Relaxed structures from a DFT study of these cases:
- N on O's site with added H near the interface of amorphous Al2O3 on amorphous In3GaZn2O8
- N on O's site near the interface of amorphous Al2O3 on amorphous In3GaZn2O8

They can include metastable forms and reference structures, such as a clean host or a free molecule. Learned potentials proposed many of the starting structures, and made any amorphous part.

A periodic cell (Al52Ga10HIn30NO157Zn20, charge +4), relaxed in HSE06:
271
Lattice="11 0 0 0 11 0 0 0 26.1985" pbc="T T T"
O 0.257 10.005 0.235
In 8.233 3.396 0.329
O 7.518 9.386 0.299
In 2.555 3.787 0.573
Zn 6.8 0.165 0.651
Zn 3.521 0.361 0.698
O 5.55 7.153 0.659
O 9.096 5.114 0.927
Ga 5.756 5.267 1
In 10.959 5.988 1.008
In 3.464 7.443 1.062
In 9.367 9.008 1.072
O 5.984 3.193 1.172
O 1.286 7.637 1.162
O 3.867 5.229 1.35
Zn 10.973 2.496 1.571
O 3.22 9.72 1.733
O 9.111 2.226 1.839
O 3.262 2.1 1.875
Zn 1.306 9.61 1.916
O 0.83 4.187 2.17
O 5.917 0.201 2.366
O 9.668 7.313 2.425
O 0.829 0.828 2.537
Zn 8.47 5.604 2.66
O 8.941 10.288 2.745
In 5.309 2.136 2.801
O 6.543 5.709 2.794
O 3.762 7.319 3.148
Zn 4.12 5.262 3.306
Ga 2.353 1.509 3.392
Ga 10.406 0.098 3.47
In 4.18 9.444 3.558
Zn 8.751 2.623 3.653
O 0.31 9.417 3.735
O 6.081 8.948 4.009
In 7.234 10.642 3.979
O 9.345 4.475 4.069
Ga 10.159 7.879 4.114
O 3.631 0.431 4.219
O 7.024 1.843 4.218
O 4.741 3.631 4.178
In 0.521 4.462 4.224
O 2.506 5.19 4.474
In 6.631 7.026 4.534
Zn 2.315 7.091 4.463
O 9.955 1.325 4.728
O 1.724 2.624 4.715
O 0.408 6.774 4.912
O 8.601 7.751 5.076
O 3.001 8.674 5.365
Zn 1.291 9.583 5.466
In 6.218 3.14 5.636
O 6.957 5.119 5.73
In 3.053 3.923 6
O 7.708 10.485 6.083
Zn 3.715 0.521 6.204
In 8.981 4.776 6.18
Zn 1.044 1.78 6.308
O 0.016 4.289 6.325
O 5.775 7.323 6.399
O 1.853 0.018 6.612
In 9.041 1 6.571
O 4.465 2.431 6.572
O 10.712 9.387 6.601
O 8.06 2.897 6.753
Zn 0.409 6.157 6.915
In 4.124 8.232 7.084
In 8.841 8.53 7.09
N 3.271 5.828 7.288
Zn 6.12 5.794 7.436
O 9.494 6.45 7.497
O 4.568 10.33 7.471
O 10.8 1.217 7.702
O 2.09 2.906 7.691
O 2.055 6.08 8.016
Ga 0.509 10.395 8.011
In 6.512 10.701 8.085
O 4.214 5.137 8.17
O 8.302 0.709 8.516
O 7.288 8.748 8.452
In 3.952 2.585 8.697
O 5.908 1.76 8.773
In 7.688 2.839 8.924
In 0.271 3.004 8.932
O 6.869 4.922 8.97
O 3.892 8.182 9.127
O 10.044 9.507 9.075
Zn 8.758 5.74 9.241
O 9.444 3.915 9.277
H 1.923 4.782 9.336
O 1.629 10.132 9.461
Zn 2.318 7.276 9.712
In 3.762 10.148 9.787
O 1.592 4.199 10.039
O 3.355 1.189 10.137
O 5.894 10.375 10.228
In 9.319 0.188 10.268
In 5.043 5.25 10.254
Ga 10.335 8.269 10.449
O 10.795 1.617 10.479
O 8.752 7.216 10.522
In 6.94 8.489 10.497
O 4.67 3.299 10.592
Zn 1.459 0.654 10.681
O 0.694 7.109 10.679
Zn 5.988 1.383 10.79
O 7.933 1.746 10.92
O 3.338 6.247 11.128
O 6.125 6.666 11.235
O 9.806 9.631 11.669
Ga 3.519 2.408 11.892
In 1.544 5.277 11.917
In 9.257 2.878 12.024
O 3.607 9.572 11.973
Zn 8.096 6.32 12.214
In 4.498 7.58 12.289
O 2.102 1.263 12.376
O 10.849 4.07 12.393
O 7.932 4.479 12.532
O 5.076 1.425 12.632
O 6.259 8.835 12.553
O 2.976 3.926 12.778
Zn 5.234 10.466 12.856
O 10.016 1.39 13.348
Ga 9.878 9.012 13.4
O 8.594 7.656 13.515
Ga 0.841 1.421 13.669
O 0.549 8.323 13.736
In 2.353 9.408 13.653
O 0.99 5.634 14.036
O 3.418 7.554 13.97
Al 10.96 4.233 14.146
Ga 5.844 2.097 14.224
O 5.643 3.925 14.166
Al 7.484 4.224 14.236
O 7.664 2.402 14.37
Zn 3.783 4.475 14.386
In 7.068 8.63 14.581
O 6.171 10.544 14.62
O 1.236 10.892 14.577
O 0.902 2.886 14.747
O 9.399 4.538 14.909
O 9.321 9.954 14.882
Al 0.686 7.061 14.969
In 9.084 1.098 15.252
O 7.228 5.687 15.312
O 3.022 9.384 15.685
O 10.129 7.243 15.841
Al 3.603 7.646 15.842
O 5.155 1.62 15.899
O 4.001 5.785 15.871
Al 8.907 5.947 15.918
O 5.584 7.704 15.879
O 1.878 6.907 16.212
Al 6.021 0.1 16.286
O 2.949 3.553 16.26
Al 9.699 8.946 16.35
Al 1.776 10.502 16.275
Al 5.725 5.864 16.352
Al 1.168 2.653 16.532
O 7.997 8.506 16.605
O 10.32 2.079 16.678
Al 2.312 5.212 16.682
O 7.703 0.438 16.752
O 2.005 1.139 16.838
O 0.236 9.693 16.921
Al 4.462 2.903 16.959
O 0.574 4.336 17.019
O 5.679 4.191 17.182
Al 9.712 3.571 17.43
O 5.418 9.854 17.364
O 8.822 5.139 17.483
Al 6.463 8.283 17.471
O 7.972 2.881 17.83
O 3.812 7.753 17.839
O 6.562 6.423 17.922
Al 7.198 4.459 18.086
O 2.525 10.25 18.177
Al 7.825 1.226 18.334
Al 4.024 9.405 18.334
O 4.128 2.036 18.428
O 2.482 5.31 18.427
Al 2.469 1.125 18.673
O 1.342 2.57 18.735
Al 0.768 9.6 18.652
Al 2.653 6.968 18.926
Al 1.044 4.379 19.064
O 6.382 0.609 19.161
O 10.127 3.491 19.198
O 1.266 7.995 19.159
O 6.728 8.556 19.229
O 10.079 9.08 19.233
O 9.254 0.864 19.322
O 0.721 0.195 19.517
Al 10.809 1.837 19.501
O 10.968 5.744 19.466
Al 7.136 6.824 19.662
O 7.415 4.765 19.84
Al 4.982 1.56 19.934
Al 10.593 7.436 19.9
Al 9.352 5.051 19.959
O 8.848 6.819 20.007
O 4.448 9.383 20.128
Al 9.392 10.336 20.222
Al 6.294 10.01 20.276
O 3.27 0.89 20.367
O 3.367 6.788 20.524
O 1.812 4.285 20.843
O 5.807 2.871 20.921
O 5.864 6.421 20.862
O 7.891 10.206 21.049
O 0.382 1.878 21.23
Al 6.051 4.669 21.281
Al 4.744 7.785 21.268
Al 0.87 0.165 21.401
O 5.482 0.395 21.386
O 2.006 9.823 21.549
Al 3.709 10.503 21.453
O 9.71 4.651 21.644
Al 2.875 5.494 21.606
O 0.066 7.431 21.619
O 10.331 10.384 21.696
Al 1.343 3.063 22.011
O 6.065 8.814 21.968
Al 6.39 1.733 22.223
O 4.291 4.594 22.217
Al 1.626 8.125 22.362
Al 0.038 5.732 22.501
O 8.069 2.208 22.636
O 3.54 8.233 22.578
Al 7.491 9.539 22.624
O 7.097 4.807 22.802
O 1.808 6.277 22.766
Al 8.692 3.96 22.903
O 2.696 2.372 22.98
O 0.57 3.987 23.235
O 3.879 10.883 23.281
O 0.891 0.388 23.431
O 8.911 8.86 23.45
Al 10.386 9.969 23.384
Al 4.065 3.374 23.477
O 6.99 0.021 23.597
O 5.514 2.36 23.661
Al 2.534 0.82 23.848
O 9.877 5.875 23.839
O 0.665 8.777 23.863
Al 8.36 1.315 24.176
Al 6.485 5.715 24.209
O 4.957 6.444 24.171
Al 4.072 7.9 24.195
Al 5.325 10.781 24.29
Al 9.196 7.345 24.374
O 9.236 3.328 24.538
O 9.718 0.238 24.559
Al 10.971 3.767 24.832
O 7.508 7.057 24.83
O 5.314 9.091 24.828
Al 0.399 0.572 25.325
O 3.95 3.365 25.27
O 2.755 8.052 25.361
O 2.215 0.611 25.536
O 6.514 4.535 25.542
O 7.383 1.726 25.625
Al 5.625 2.598 25.557
Al 0.968 8.401 25.597
O 5.101 0.75 25.785
O 0.267 2.283 25.846
O 1.001 4.838 25.809
O 10.207 7.686 25.819
Al 6.482 8.156 25.783

A periodic cell (Al52Ga10HIn30NO157Zn20, charge +3, net moment 1 μB), relaxed in HSE06:
271
Lattice="11 0 0 0 11 0 0 0 26.1985" pbc="T T T"
O 0.325 10.13 0.204
In 8.287 3.465 0.31
O 7.524 9.417 0.275
In 2.556 3.689 0.622
O 5.575 7.091 0.622
Zn 3.545 0.286 0.698
Zn 6.816 0.149 0.793
O 9.215 5.135 1.031
Ga 5.717 5.197 1.042
In 3.508 7.45 1.101
In 9.389 9.213 1.105
O 5.954 3.124 1.173
In 10.94 6.27 1.244
O 1.361 7.812 1.163
O 3.836 5.185 1.406
Zn 0.019 2.308 1.52
O 9.164 2.216 1.691
O 3.285 9.657 1.738
O 3.368 1.956 1.8
Zn 1.332 9.745 1.981
O 9.42 7.515 2.379
O 1.298 3.447 2.468
O 5.868 10.974 2.523
O 0.838 0.684 2.608
Zn 8.429 5.704 2.69
O 8.855 10.49 2.701
In 5.285 2.029 2.803
O 6.496 5.593 2.787
O 4.029 7.249 3.165
Ga 2.236 1.754 3.299
Zn 4.066 5.12 3.368
Zn 8.881 2.649 3.509
O 0.574 6.452 3.514
Ga 10.354 0.027 3.62
In 4.249 9.582 3.561
O 0.23 9.355 3.706
O 7.138 1.949 3.923
O 9.404 4.461 3.992
Ga 10.208 7.675 4.078
O 3.602 0.584 4.2
O 4.648 3.467 4.221
Zn 2.379 7.099 4.247
In 7.225 10.682 4.197
In 0.576 4.442 4.264
In 6.297 6.825 4.522
O 10.063 1.459 4.721
O 5.921 8.988 4.699
O 2.579 5.263 4.801
O 1.725 2.591 4.896
O 8.439 7.123 4.928
O 3.037 8.696 5.214
Zn 1.207 9.249 5.452
In 6.35 2.872 5.608
O 8.78 10.16 5.616
O 6.783 4.926 5.785
O 10.823 7.922 5.913
O 6.359 0.632 6.021
Zn 4.272 0.691 5.997
In 3.12 3.758 5.988
In 8.869 4.986 5.99
O 5.034 6.722 6.219
Zn 1.143 1.533 6.335
O 10.962 4.705 6.335
In 9.072 1.018 6.517
O 1.446 10.656 6.637
In 8.758 8.389 6.739
In 4.618 8.597 6.746
O 4.562 2.565 6.758
O 8.225 2.933 6.788
Zn 0.145 6.439 7.201
Zn 5.721 5.403 7.421
O 9.124 6.456 7.575
O 4.306 10.48 7.565
O 2.062 2.854 7.705
O 10.789 1.249 7.762
O 6.909 8.801 7.801
In 6.377 10.919 8.032
Ga 0.526 10.471 8.173
O 8.297 0.645 8.478
O 4.072 4.922 8.58
O 10.017 9.41 8.566
In 3.93 2.631 8.812
N 1.167 6.842 8.845
O 5.909 1.809 8.904
In 7.726 2.82 8.869
In 0.252 3.034 8.889
O 6.821 4.808 8.98
O 4.354 8.114 9.005
Zn 8.611 5.652 9.238
Zn 3.088 6.645 9.201
H 2.251 4.476 9.468
O 9.444 3.883 9.554
O 1.559 10.096 9.619
In 6.484 8.265 9.805
In 3.695 10.057 9.752
O 0.525 7.093 10.005
Ga 10.084 8.296 10.043
O 1.645 4.07 10.102
O 5.907 10.277 10.141
O 3.338 1.14 10.181
In 9.252 0.24 10.276
O 8.498 7.351 10.269
In 5.219 5 10.436
O 10.792 1.605 10.464
Zn 1.448 0.677 10.75
O 4.758 3.113 10.826
Zn 6.009 1.358 10.855
O 7.936 1.742 10.946
O 6.074 6.688 11.146
O 3.352 6.144 11.154
O 9.898 9.585 11.414
In 9.313 3.002 11.861
O 3.595 9.527 11.921
Ga 3.572 2.209 12.008
In 1.756 5.058 12.008
Zn 7.92 6.499 12.088
In 4.428 7.547 12.305
O 10.949 4.06 12.383
O 7.94 4.591 12.44
O 2.131 1.103 12.48
O 5.124 1.281 12.726
O 6.107 8.665 12.765
O 3.051 3.727 12.913
Zn 5.297 10.362 12.907
Ga 9.915 9.007 13.235
O 10.03 1.447 13.293
O 8.625 7.706 13.391
O 0.586 8.309 13.591
In 2.365 9.472 13.63
Ga 0.825 1.397 13.711
O 1.083 5.588 14.028
O 3.318 7.547 13.984
O 5.702 3.89 14.118
Al 10.996 4.22 14.139
Al 7.533 4.261 14.16
Ga 5.935 2.053 14.259
O 7.731 2.444 14.369
Zn 3.861 4.383 14.485
In 7.11 8.616 14.584
O 1.194 10.869 14.636
O 6.324 10.61 14.651
O 0.931 2.877 14.765
O 9.423 4.576 14.809
O 9.404 9.951 14.767
Al 0.777 7.071 14.873
In 9.121 1.106 15.216
O 7.26 5.719 15.267
O 10.188 7.247 15.723
O 3.065 9.412 15.67
Al 3.618 7.655 15.84
O 4.042 5.795 15.878
Al 8.959 5.951 15.856
O 5.619 7.714 15.913
O 5.237 1.633 15.951
O 1.892 6.914 16.201
Al 9.774 8.949 16.241
Al 6.118 0.113 16.322
O 3.003 3.558 16.291
Al 1.811 10.5 16.308
Al 5.775 5.888 16.356
Al 1.195 2.654 16.555
O 8.074 8.515 16.568
O 10.347 2.097 16.682
Al 2.329 5.225 16.695
O 7.806 0.446 16.779
O 2.035 1.143 16.868
O 0.263 9.682 16.944
Al 4.524 2.913 16.999
O 0.613 4.339 17.029
O 5.739 4.214 17.188
O 8.873 5.138 17.413
O 5.483 9.858 17.375
Al 9.759 3.578 17.473
Al 6.544 8.293 17.47
O 3.832 7.763 17.837
O 8.025 2.896 17.876
O 6.644 6.431 17.927
Al 7.268 4.487 18.089
O 2.568 10.246 18.183
Al 4.078 9.41 18.337
Al 7.9 1.236 18.362
O 2.51 5.325 18.442
O 4.175 2.05 18.46
Al 2.508 1.127 18.708
Al 0.804 9.608 18.685
O 1.39 2.589 18.765
Al 2.699 6.98 18.946
Al 1.09 4.394 19.114
O 6.447 0.607 19.165
O 10.174 3.511 19.247
O 1.313 8 19.185
O 6.814 8.562 19.225
O 10.143 9.094 19.306
O 9.318 0.886 19.367
O 0.79 0.221 19.549
O 0.005 5.753 19.507
Al 10.87 1.857 19.552
Al 7.207 6.831 19.68
O 7.5 4.777 19.852
Al 5.045 1.548 19.951
Al 10.653 7.449 19.954
Al 9.412 5.062 20.067
O 8.906 6.831 20.081
O 4.514 9.376 20.126
Al 6.36 10 20.293
Al 9.453 10.358 20.268
O 3.341 0.87 20.379
O 3.434 6.786 20.53
O 5.887 2.861 20.931
O 1.833 4.314 20.894
O 5.922 6.41 20.855
O 7.95 10.215 21.08
O 0.434 1.918 21.273
Al 6.098 4.666 21.305
Al 4.808 7.777 21.276
O 5.547 0.384 21.395
Al 0.932 0.198 21.462
Al 3.769 10.479 21.476
Al 2.944 5.503 21.625
O 2.057 9.833 21.558
O 0.15 7.428 21.664
O 10.392 10.41 21.734
O 9.771 4.671 21.765
O 6.146 8.791 21.94
Al 1.377 3.1 22.095
Al 6.42 1.725 22.25
O 4.353 4.575 22.201
Al 1.702 8.158 22.4
Al 0.16 5.767 22.597
O 3.625 8.277 22.577
Al 7.555 9.498 22.638
O 8.109 2.154 22.705
O 7.15 4.781 22.82
O 1.933 6.324 22.802
Al 8.709 3.877 22.934
O 2.775 2.386 22.962
O 3.954 10.886 23.297
O 0.976 0.434 23.414
O 0.716 4.07 23.354
Al 10.438 9.965 23.414
Al 4.124 3.39 23.505
O 8.98 8.842 23.465
O 7.026 10.957 23.628
O 5.558 2.351 23.684
Al 2.623 0.851 23.849
O 0.745 8.82 23.882
O 10.154 5.966 24.025
O 5.02 6.403 24.091
Al 8.323 1.188 24.222
Al 6.551 5.695 24.242
Al 4.122 7.85 24.2
Al 5.371 10.72 24.341
O 9.777 0.256 24.543
Al 9.292 7.373 24.472
O 9.283 3.505 24.581
O 7.586 7.036 24.844
O 5.371 9.027 24.819
Al 10.985 4.024 24.939
Al 0.469 0.659 25.289
O 3.982 3.36 25.285
O 2.816 8.035 25.357
O 2.288 0.652 25.521
O 7.419 1.723 25.648
Al 5.652 2.552 25.602
O 6.551 4.533 25.587
Al 1.038 8.497 25.639
O 5.167 0.691 25.826
O 0.37 2.381 25.783
Al 6.542 8.128 25.809
O 10.245 7.839 25.893
O 0.957 4.918 26.156

A periodic cell (Al52Ga10HIn30NO157Zn20, charge +3, net moment 1 μB), relaxed in HSE06:
271
Lattice="11 0 0 0 11 0 0 0 26.1985" pbc="T T T"
O 0.252 9.988 0.226
O 7.519 9.382 0.265
In 8.204 3.366 0.38
Zn 6.796 0.151 0.648
In 2.57 3.789 0.572
Zn 3.498 0.371 0.682
O 5.527 7.161 0.655
O 9.132 5.068 0.916
Ga 5.752 5.271 1.032
In 10.974 5.977 1.032
In 9.369 9.002 1.023
In 3.446 7.423 1.103
O 5.972 3.133 1.178
O 1.278 7.636 1.156
O 3.867 5.218 1.373
Zn 10.987 2.55 1.605
O 3.205 9.704 1.675
O 3.221 2.115 1.827
O 9.135 2.205 1.854
Zn 1.3 9.59 1.932
O 0.872 4.231 2.218
O 9.657 7.313 2.346
O 5.893 0.115 2.353
O 0.828 0.856 2.526
Zn 8.501 5.573 2.655
O 6.582 5.711 2.748
O 8.932 10.294 2.688
In 5.262 2.064 2.812
O 3.77 7.283 3.191
Ga 10.385 0.125 3.423
Ga 2.327 1.585 3.391
Zn 4.065 5.253 3.355
In 4.24 9.518 3.448
Zn 8.749 2.614 3.67
O 0.283 9.445 3.706
Ga 10.157 7.885 4.027
In 7.269 10.614 3.989
O 3.709 0.561 4.103
O 4.755 3.616 4.141
O 9.356 4.455 4.051
O 6.072 8.953 4.083
O 7.016 1.79 4.17
In 0.571 4.522 4.289
In 6.598 6.992 4.506
O 9.924 1.301 4.718
O 1.709 2.649 4.746
O 2.59 5.213 4.696
Zn 2.395 7.155 4.685
O 0.413 6.785 4.781
O 8.575 7.795 4.957
O 3.08 8.97 5.174
Zn 1.254 9.62 5.453
In 6.203 3.071 5.603
O 6.933 5.067 5.656
Zn 3.709 0.492 6.099
O 7.753 10.468 6.094
In 3.148 3.95 6.16
In 8.931 4.703 6.172
O 10.973 4.392 6.322
Zn 1.096 1.799 6.376
O 5.682 7.229 6.37
O 4.475 2.283 6.499
O 1.88 0.006 6.638
In 9.117 0.961 6.605
O 10.668 9.447 6.609
O 8.032 2.828 6.725
Zn 0.155 6.289 6.865
O 2.655 7.026 6.884
In 4.226 8.484 6.927
In 8.75 8.576 6.965
Zn 6.021 5.633 7.349
O 9.25 6.49 7.405
O 4.643 10.437 7.476
O 2.069 2.971 7.695
O 10.855 1.205 7.762
N 1.679 6.945 7.784
O 4.346 4.659 7.906
Ga 0.531 10.368 8.052
In 6.551 10.752 8.222
O 8.346 0.744 8.546
O 7.352 8.808 8.476
In 4.017 2.562 8.609
O 5.947 1.77 8.885
In 7.758 2.86 8.93
O 6.891 4.879 8.954
In 0.377 3.043 9.075
O 9.533 3.975 9.108
O 3.925 8.29 9.061
Zn 8.689 5.756 9.177
O 10.081 9.554 9.163
H 4.66 7.776 9.52
O 1.684 9.997 9.492
Zn 2.15 7.375 9.627
In 3.826 10.245 9.874
O 3.225 1.218 9.959
In 4.87 5.184 9.969
In 9.302 0.23 10.324
O 5.954 10.329 10.34
O 1.721 3.817 10.439
O 5.613 7.02 10.437
O 10.802 1.58 10.538
Ga 10.289 8.299 10.496
In 7.087 8.444 10.541
Zn 1.434 0.578 10.645
O 8.794 7.109 10.605
O 4.605 3.3 10.668
Zn 5.915 1.623 10.911
O 7.936 1.835 10.931
O 3.194 6.26 10.947
O 0.64 7.169 10.852
Ga 2.958 2.843 11.519
O 9.637 9.607 11.732
In 1.429 5.39 11.888
O 3.672 9.546 11.956
In 4.414 7.502 12.151
O 2.099 1.368 12.293
In 9.071 2.861 12.275
O 10.476 4.413 12.448
Zn 8.911 6.06 12.364
O 7.795 4.552 12.619
O 6.294 8.496 12.566
O 5.32 1.225 12.687
O 2.862 4.131 12.835
Zn 5.484 10.324 12.778
O 10.049 1.359 13.371
Ga 9.924 9.037 13.464
Ga 0.888 1.446 13.631
O 8.795 7.55 13.61
In 2.464 9.428 13.655
O 0.619 8.407 13.802
O 3.489 7.543 13.946
O 0.922 5.718 14.048
Ga 5.878 2.062 14.181
Al 10.904 4.334 14.202
O 7.732 2.431 14.344
O 5.632 3.882 14.298
Al 7.428 4.274 14.325
Zn 3.788 4.468 14.389
O 1.362 10.95 14.547
In 7.076 8.356 14.559
O 6.3 10.306 14.63
O 0.866 2.945 14.682
O 9.372 4.578 15.048
Al 0.716 7.123 15.02
O 9.386 9.956 14.956
In 9.121 1.074 15.278
O 7.214 5.74 15.38
O 3.061 9.369 15.697
Al 3.633 7.627 15.839
O 5.237 1.533 15.872
O 4.005 5.761 15.897
O 5.575 7.662 15.936
Al 8.892 6.05 16.028
O 10.208 7.256 15.955
O 2.974 3.522 16.243
O 1.927 6.906 16.229
Al 6.095 10.995 16.226
Al 1.821 10.514 16.262
Al 5.701 5.836 16.424
Al 9.728 8.945 16.415
Al 1.19 2.665 16.476
O 8.041 8.344 16.613
O 10.355 2.094 16.66
Al 2.345 5.198 16.689
O 7.752 0.391 16.761
O 2.014 1.153 16.83
Al 4.506 2.837 16.909
O 0.288 9.715 16.918
O 0.608 4.339 16.989
O 5.691 4.153 17.206
Al 9.732 3.6 17.384
O 5.467 9.827 17.378
Al 6.481 8.248 17.492
O 8.828 5.166 17.563
O 7.995 2.877 17.794
O 3.832 7.746 17.863
O 6.542 6.389 17.977
Al 7.204 4.438 18.119
O 2.565 10.267 18.17
Al 7.841 1.224 18.322
Al 4.053 9.402 18.331
O 4.161 2.011 18.402
O 2.501 5.3 18.437
Al 0.807 9.61 18.643
Al 2.498 1.14 18.663
O 1.373 2.574 18.752
Al 2.665 6.963 18.933
Al 1.059 4.372 19.069
O 6.411 0.611 19.163
O 10.153 3.492 19.159
O 1.286 8.005 19.162
O 6.757 8.543 19.241
O 10.086 9.079 19.184
O 9.274 0.865 19.305
O 10.988 5.752 19.436
O 0.737 0.193 19.511
Al 10.831 1.84 19.485
Al 7.147 6.813 19.694
Al 5.008 1.559 19.928
O 7.426 4.747 19.867
Al 9.369 5.048 19.919
Al 10.607 7.437 19.884
O 8.863 6.816 20.009
O 4.466 9.381 20.127
Al 9.409 10.332 20.2
Al 6.311 10.006 20.276
O 3.29 0.903 20.359
O 3.37 6.784 20.537
O 5.818 2.864 20.929
O 1.796 4.295 20.863
O 5.873 6.414 20.885
O 7.912 10.205 21.04
O 0.381 1.874 21.221
Al 6.064 4.658 21.303
Al 4.753 7.783 21.282
Al 0.879 0.162 21.395
O 5.498 0.392 21.376
Al 3.726 10.516 21.439
O 2.027 9.824 21.536
O 9.744 4.632 21.599
Al 2.877 5.492 21.622
O 0.08 7.427 21.604
O 10.35 10.356 21.673
Al 1.323 3.061 22.021
O 6.08 8.818 21.963
Al 6.418 1.721 22.236
O 4.293 4.584 22.219
Al 1.636 8.124 22.359
Al 0.033 5.722 22.477
O 8.088 2.243 22.633
O 3.543 8.218 22.588
Al 7.501 9.557 22.622
O 7.106 4.813 22.821
O 1.796 6.268 22.777
Al 8.737 4.029 22.925
O 2.686 2.372 22.979
O 0.542 3.973 23.254
O 3.886 10.888 23.264
O 0.888 0.387 23.401
O 8.916 8.86 23.443
Al 10.394 9.97 23.373
Al 4.07 3.359 23.474
O 6.991 0.045 23.572
O 5.521 2.354 23.661
Al 2.529 0.808 23.828
O 9.779 5.838 23.757
O 0.68 8.783 23.85
Al 8.406 1.385 24.182
Al 6.483 5.703 24.233
O 4.957 6.432 24.167
Al 4.07 7.886 24.209
Al 5.331 10.784 24.277
Al 9.179 7.33 24.352
O 9.728 0.244 24.546
O 9.239 3.292 24.554
O 7.501 7.054 24.838
O 5.312 9.09 24.811
Al 10.976 3.717 24.861
Al 0.398 0.554 25.338
O 3.953 3.362 25.261
O 2.753 8.017 25.367
O 2.208 0.579 25.507
O 7.386 1.711 25.625
Al 5.619 2.582 25.568
O 6.511 4.537 25.579
Al 0.975 8.383 25.587
O 5.094 0.741 25.776
O 0.993 4.816 25.818
O 10.223 7.655 25.768
Al 6.468 8.154 25.78
O 0.277 2.257 25.875
